| formula | space group | system | theory | result | lab value |
|---|---|---|---|---|---|
| γ-indium monoselenide | - | - | r2SCAN+D3(BJ) | length of lattice vector a 4.023 Å; c-axis length 25.31 Å; density ρ 5.442 g/cm3; average nearest-neighbor distance 2.645 Å; mean spacing of neighbouring layers 8.438 Å | a = 4.005, c = 24.96 Å (rhombohedral, X-ray diffraction), density = 5.59 g/cm³ (rhombohedral) |
| Al5P2As3 | C2 | - | HSE06 hybrid DFT | length of lattice vector a 12.51 Å; unit-cell edge length b 5.598 Å; c-axis length 8.849 Å; density ρ 3.193 g/cm3; average nearest-neighbor distance 2.401 Å; β (conventional cell) 135.0 degrees | - |
| Sc$_{5}$Al$_{3}$N$_{8}$ | #99 | Si-on-Al substitution (SiAl) (site 2 of 2), Si doping level: 16.7% | r2SCAN meta-GGA | length of lattice vector a 4.470 Å; c-axis length 8.433 Å; mean distance between the dopant and its 6 nearest neighbours 2.120 Å | - |
| PdRh$_{2}$Se$_{4}$ | #227 | - | r2SCAN meta-GGA | length of lattice vector a 10.40 Å | - |
| HfPd12In3 | P4/mmm | Li substituting for Pd (site 2 of 5), 1 in 24 | r2SCAN meta-GGA | length of lattice vector a 4.000 Å; c-axis length 15.90 Å; mean distance between the dopant and its 12 nearest neighbours 2.797 Å; lattice volume change on a per-atom basis -0.316 % | - |
| L12 Ni$_{3}$In | - | Ge-on-In substitution (GeIn), Ge doping level: 25% | r2SCAN meta-GGA | length of lattice vector a 3.663 Å; mean distance between the dopant and its 12 nearest neighbours 2.529 Å; lattice volume change on a per-atom basis -3.259 % | - |
| LuMn$_{4}$Al$_{8}$ | #12 | Ni-on-Al substitution (NiAl) (14-fold site), substituted fraction x = 1/16 | r2SCAN meta-GGA | length of lattice vector a 9.963 Å; unit-cell edge length b 8.630 Å; c-axis length 4.854 Å; mean distance between the dopant and its 14 nearest neighbours 2.803 Å; lattice volume change on a per-atom basis -1.076 % | - |
| Y2NiZn7 | P-4m2 | - | r2SCAN meta-GGA | length of lattice vector a 4.077 Å; c-axis length 10.36 Å | - |